Compound, Symmetry, Functional, Shear modulus [GPa], Young's modulus [GPa]
tetragonal zirconium selenide (Zr2Se), P4/nmm, r2SCAN+rVV10, 49, 126